Relaxed structures from a DFT study of CH3C(CH2)CH3 adsorbed on Mo(110) precovered with 23.2 B per nm²

They can include metastable forms and reference structures, such as a clean host or a free molecule. Learned potentials proposed many of the starting structures, and made any amorphous part.

A slab (B26C4H8Mo64), relaxed in rev-vdW-DF2 with the first 32 atoms held:
102
Lattice="10.9074 0 0 -3.6358 10.2836 0 0 0 25" pbc="T T F"
Mo 0 0 6
Mo 2.727 0 6
Mo 5.454 0 6
Mo 8.181 0 6
Mo -0.909 2.571 6
Mo 1.818 2.571 6
Mo 4.545 2.571 6
Mo 7.272 2.571 6
Mo -1.818 5.142 6
Mo 0.909 5.142 6
Mo 3.636 5.142 6
Mo 6.363 5.142 6
Mo -2.727 7.713 6
Mo 0 7.713 6
Mo 2.727 7.713 6
Mo 5.454 7.713 6
Mo 0.909 1.285 8.226
Mo 3.636 1.285 8.226
Mo 6.363 1.285 8.226
Mo 9.089 1.285 8.226
Mo 0 3.856 8.226
Mo 2.727 3.856 8.226
Mo 5.454 3.856 8.226
Mo 8.181 3.856 8.226
Mo -0.909 6.427 8.226
Mo 1.818 6.427 8.226
Mo 4.545 6.427 8.226
Mo 7.272 6.427 8.226
Mo -1.818 8.998 8.226
Mo 0.909 8.998 8.226
Mo 3.636 8.998 8.226
Mo 6.363 8.998 8.226
Mo 4.549 2.598 10.32
Mo 6.349 5.125 10.314
Mo -2.715 7.73 10.316
Mo -0.919 10.262 10.315
Mo 10.887 0.018 10.523
Mo 1.747 2.605 10.479
Mo 7.284 2.562 10.525
Mo -1.766 5.087 10.459
Mo 3.576 5.187 10.484
Mo 0.063 7.669 10.478
Mo 5.409 7.774 10.457
Mo 1.877 10.256 10.462
Mo 8.185 0.017 10.589
Mo 9.988 2.564 10.597
Mo 0.903 5.124 10.578
Mo 2.732 7.73 10.557
Mo 3.629 1.289 12.277
Mo 7.27 6.429 12.283
Mo 5.296 3.968 12.507
Mo -1.694 8.906 12.487
Mo 0.994 1.16 12.801
Mo 6.256 1.388 12.813
Mo 2.749 3.711 12.843
Mo 8.053 3.919 12.804
Mo -1.051 6.433 12.75
Mo 4.729 6.468 12.751
Mo 6.492 8.94 12.829
Mo 0.852 9.123 12.8
Mo 9.086 1.302 12.944
Mo 3.652 9.037 12.862
Mo -0.007 3.869 12.981
Mo 1.933 6.347 12.951
B 2.708 0.098 14.061
B 4.566 2.447 14.058
B 6.47 5.165 14.07
B 8.062 7.699 14.064
B 0.472 7.38 14.215
B 6.296 3.269 14.328
B -2.666 9.589 14.33
B 4.382 0.699 14.393
B 2.891 1.845 14.374
B 3.375 5.42 14.442
B 0.186 5.693 14.436
B 8.051 5.929 14.425
B 6.48 6.946 14.399
B 10.505 0.277 14.534
B 7.664 2.3 14.539
B 1.401 2.787 14.467
B -1.461 4.878 14.528
B 3.454 7.284 14.46
B 5.065 8.016 14.525
B 2.03 8.198 14.493
B 2.218 10.008 14.525
B 7.468 0.481 14.568
B -0.221 2.07 14.569
B 9.293 3.075 14.583
B 5.226 9.79 14.569
B 1.531 4.603 14.748
H 4.165 4.031 16.016
C 3.572 4.961 15.969
C 2.093 4.705 16.357
H 4.058 5.71 16.618
H 1.657 6.853 16.588
H 2.389 2.569 16.817
C 1.508 5.9 17.114
C 1.906 3.462 17.236
H 0.431 5.769 17.294
H 0.838 3.237 17.381
H 2.015 5.981 18.091
H 2.353 3.655 18.227

A slab (B26C4H8Mo64), relaxed in rev-vdW-DF2 with the first 32 atoms held:
102
Lattice="10.9074 0 0 -3.6358 10.2836 0 0 0 25" pbc="T T F"
Mo 0 0 6
Mo 2.727 0 6
Mo 5.454 0 6
Mo 8.181 0 6
Mo -0.909 2.571 6
Mo 1.818 2.571 6
Mo 4.545 2.571 6
Mo 7.272 2.571 6
Mo -1.818 5.142 6
Mo 0.909 5.142 6
Mo 3.636 5.142 6
Mo 6.363 5.142 6
Mo -2.727 7.713 6
Mo 0 7.713 6
Mo 2.727 7.713 6
Mo 5.454 7.713 6
Mo 0.909 1.285 8.226
Mo 3.636 1.285 8.226
Mo 6.363 1.285 8.226
Mo 9.089 1.285 8.226
Mo 0 3.856 8.226
Mo 2.727 3.856 8.226
Mo 5.454 3.856 8.226
Mo 8.181 3.856 8.226
Mo -0.909 6.427 8.226
Mo 1.818 6.427 8.226
Mo 4.545 6.427 8.226
Mo 7.272 6.427 8.226
Mo -1.818 8.998 8.226
Mo 0.909 8.998 8.226
Mo 3.636 8.998 8.226
Mo 6.363 8.998 8.226
Mo 4.556 2.596 10.306
Mo 6.345 5.129 10.32
Mo -2.716 7.726 10.321
Mo -0.93 10.26 10.319
Mo 10.894 0.013 10.533
Mo 1.751 2.595 10.49
Mo 7.29 2.559 10.519
Mo -1.767 5.093 10.466
Mo 0.893 5.115 10.543
Mo 3.582 5.185 10.48
Mo 0.052 7.675 10.475
Mo 2.744 7.737 10.544
Mo 5.4 7.762 10.466
Mo 1.887 10.25 10.468
Mo 8.191 0.015 10.594
Mo 9.998 2.561 10.615
Mo 3.652 1.285 12.257
Mo 7.261 6.431 12.291
Mo 5.315 3.944 12.485
Mo -1.686 8.91 12.503
Mo 1.842 6.424 12.742
Mo 6.262 1.379 12.813
Mo 2.756 3.719 12.81
Mo 8.056 3.913 12.798
Mo -1.054 6.418 12.776
Mo 4.71 6.405 12.843
Mo 6.483 8.945 12.794
Mo 0.853 9.123 12.816
Mo 1.036 1.191 12.912
Mo 9.084 1.28 12.944
Mo 3.646 9.013 12.897
Mo -0.002 3.828 12.978
B 2.745 0.102 14.047
B 4.572 2.458 14.046
B 6.473 5.143 14.076
B 8.054 7.705 14.086
B 2.911 1.853 14.314
B 6.297 3.263 14.33
B 0.502 7.36 14.298
B -2.691 9.553 14.346
B 4.398 0.706 14.373
B 3.136 5.503 14.366
B 8.053 5.921 14.417
B 6.469 6.925 14.412
B 10.495 0.261 14.548
B 7.661 2.288 14.543
B 1.627 4.731 14.538
B -1.474 4.864 14.483
B 0.221 5.695 14.457
B 3.392 7.241 14.468
B 5.075 8.007 14.51
B 2.007 8.191 14.54
B 2.224 10.021 14.514
B 7.471 0.476 14.572
B -0.253 2.071 14.551
B 9.286 3.072 14.578
B 5.229 9.769 14.58
B 1.446 2.853 14.73
C 2.624 4.868 15.968
H 3.682 4.582 16.105
C 1.768 3.534 16.273
H -0.142 4.591 16.613
H 2.36 5.702 16.629
H 3.609 2.373 16.666
C 2.635 2.583 17.123
C 0.538 3.885 17.11
H 2.108 1.627 17.272
H -0.034 2.973 17.332
H 2.809 3.042 18.111
H 0.858 4.334 18.064

A slab (B26C4H8Mo64), relaxed in rev-vdW-DF2 with the first 32 atoms held:
102
Lattice="10.9074 0 0 -3.6358 10.2836 0 0 0 25" pbc="T T F"
Mo 0 0 6
Mo 2.727 0 6
Mo 5.454 0 6
Mo 8.181 0 6
Mo -0.909 2.571 6
Mo 1.818 2.571 6
Mo 4.545 2.571 6
Mo 7.272 2.571 6
Mo -1.818 5.142 6
Mo 0.909 5.142 6
Mo 3.636 5.142 6
Mo 6.363 5.142 6
Mo -2.727 7.713 6
Mo 0 7.713 6
Mo 2.727 7.713 6
Mo 5.454 7.713 6
Mo 0.909 1.285 8.226
Mo 3.636 1.285 8.226
Mo 6.363 1.285 8.226
Mo 9.089 1.285 8.226
Mo 0 3.856 8.226
Mo 2.727 3.856 8.226
Mo 5.454 3.856 8.226
Mo 8.181 3.856 8.226
Mo -0.909 6.427 8.226
Mo 1.818 6.427 8.226
Mo 4.545 6.427 8.226
Mo 7.272 6.427 8.226
Mo -1.818 8.998 8.226
Mo 0.909 8.998 8.226
Mo 3.636 8.998 8.226
Mo 6.363 8.998 8.226
Mo 4.554 2.592 10.318
Mo 6.34 5.125 10.309
Mo -2.714 7.735 10.318
Mo -0.919 10.269 10.321
Mo 10.888 0.009 10.535
Mo 1.752 2.607 10.477
Mo 7.29 2.559 10.522
Mo -1.768 5.091 10.469
Mo 3.576 5.176 10.484
Mo 0.052 7.676 10.473
Mo 2.742 7.733 10.539
Mo 5.403 7.766 10.486
Mo 1.881 10.255 10.46
Mo 8.188 0.008 10.6
Mo 9.99 2.558 10.595
Mo 0.892 5.123 10.55
Mo 3.634 1.298 12.289
Mo 7.266 6.428 12.268
Mo 5.317 3.962 12.497
Mo -1.687 8.906 12.499
Mo 1.01 1.187 12.813
Mo 6.265 1.365 12.806
Mo 2.798 3.712 12.845
Mo 8.052 3.917 12.816
Mo -1.056 6.437 12.808
Mo 1.843 6.378 12.758
Mo 4.671 6.439 12.826
Mo 0.873 9.129 12.768
Mo 9.092 1.297 12.95
Mo -0.016 3.84 12.902
Mo 6.498 8.926 12.859
Mo 3.666 9.026 12.914
B 6.477 5.17 14.035
B 2.708 0.117 14.074
B 4.584 2.456 14.073
B 8.081 7.684 14.059
B 6.298 3.232 14.311
B 6.487 6.934 14.34
B 0.493 7.371 14.251
B -2.644 9.612 14.343
B 4.385 0.708 14.409
B 2.901 1.867 14.41
B 8.063 5.914 14.387
B 10.523 0.293 14.534
B 7.67 2.287 14.543
B 1.415 2.831 14.519
B 1.563 4.662 14.481
B -1.445 4.851 14.515
B 3.074 5.537 14.514
B 0.212 5.667 14.511
B 1.998 8.194 14.451
B 5.235 9.812 14.543
B 2.206 10.022 14.515
B 7.474 0.485 14.589
B -0.199 2.097 14.578
B 9.311 3.082 14.578
B 3.426 7.242 14.602
B 5.05 7.983 14.666
H 5.329 4.902 16.087
C 3.462 6.091 16.13
C 4.282 7.485 16.154
H 3.885 4.002 16.611
C 4.391 4.978 16.648
H 3.723 8.29 16.645
H 1.541 6.963 16.73
H 5.206 7.277 16.71
H 1.739 5.247 17.149
C 2.263 6.209 17.069
H 4.639 5.21 17.698
H 2.628 6.492 18.071

A slab (B26C4H8Mo64), relaxed in rev-vdW-DF2 with the first 32 atoms held:
102
Lattice="10.9074 0 0 -3.6358 10.2836 0 0 0 25" pbc="T T F"
Mo 0 0 6
Mo 2.727 0 6
Mo 5.454 0 6
Mo 8.181 0 6
Mo -0.909 2.571 6
Mo 1.818 2.571 6
Mo 4.545 2.571 6
Mo 7.272 2.571 6
Mo -1.818 5.142 6
Mo 0.909 5.142 6
Mo 3.636 5.142 6
Mo 6.363 5.142 6
Mo -2.727 7.713 6
Mo 0 7.713 6
Mo 2.727 7.713 6
Mo 5.454 7.713 6
Mo 0.909 1.285 8.226
Mo 3.636 1.285 8.226
Mo 6.363 1.285 8.226
Mo 9.089 1.285 8.226
Mo 0 3.856 8.226
Mo 2.727 3.856 8.226
Mo 5.454 3.856 8.226
Mo 8.181 3.856 8.226
Mo -0.909 6.427 8.226
Mo 1.818 6.427 8.226
Mo 4.545 6.427 8.226
Mo 7.272 6.427 8.226
Mo -1.818 8.998 8.226
Mo 0.909 8.998 8.226
Mo 3.636 8.998 8.226
Mo 6.363 8.998 8.226
Mo 4.557 2.592 10.312
Mo 6.337 5.129 10.321
Mo -2.711 7.73 10.311
Mo -0.922 10.268 10.314
Mo 10.884 0.015 10.521
Mo 1.746 2.598 10.464
Mo 7.285 2.564 10.524
Mo -1.773 5.096 10.464
Mo 3.572 5.183 10.492
Mo 0.063 7.667 10.478
Mo 5.392 7.769 10.484
Mo 1.887 10.251 10.454
Mo 8.182 0.012 10.593
Mo 9.985 2.562 10.591
Mo 0.893 5.133 10.555
Mo 2.743 7.723 10.581
Mo 3.635 1.289 12.279
Mo 7.27 6.446 12.269
Mo 5.298 3.968 12.516
Mo -1.691 8.911 12.482
Mo 0.848 9.133 12.731
Mo 1.003 1.185 12.821
Mo 6.263 1.368 12.784
Mo 2.758 3.681 12.768
Mo 8.044 3.92 12.817
Mo -1.046 6.438 12.795
Mo 6.501 8.963 12.789
Mo 9.07 1.279 12.945
Mo -0.033 3.837 12.87
Mo 4.689 6.439 12.875
Mo 1.927 6.343 12.953
Mo 3.623 8.992 12.998
B 6.489 5.189 14.023
B 2.696 0.117 14.059
B 4.562 2.454 14.064
B 8.081 7.708 14.057
B 0.464 7.38 14.246
B 6.288 3.212 14.301
B -2.661 9.602 14.325
B 4.359 0.714 14.425
B 2.88 1.857 14.392
B 1.543 4.617 14.443
B 8.068 5.926 14.386
B 6.502 6.958 14.381
B 1.938 8.223 14.427
B 10.51 0.286 14.533
B 7.659 2.277 14.539
B 1.398 2.833 14.502
B -1.432 4.86 14.531
B 0.204 5.656 14.511
B 5.118 8.036 14.494
B 2.176 10.036 14.521
B 7.466 0.49 14.584
B -0.218 2.094 14.566
B 9.306 3.084 14.572
B 3.24 5.332 14.574
B 5.248 9.794 14.58
B 3.422 7.292 14.689
C 3.53 5.344 16.213
H 5.737 5.447 16.253
C 3.373 6.889 16.297
H 5.072 3.829 16.581
C 4.907 4.908 16.722
H 2.399 7.165 16.725
H 1.466 4.953 16.901
H 4.163 7.369 16.893
H 2.546 3.542 16.985
C 2.496 4.635 17.108
H 4.957 5.116 17.805
H 2.722 4.87 18.162
